Computed values

| Formula | Symmetry | Case | Functional | Surface energy γ [J/m²] |
|---|---|---|---|---|
| Bi4Ni2Mg | Cmcm | (0 1 1) surface plane, outermost layer MgBi (out of MgBi2), subsurface Bi (out of MgBi2) and Ni | r2SCAN+rVV10 | 0.61 |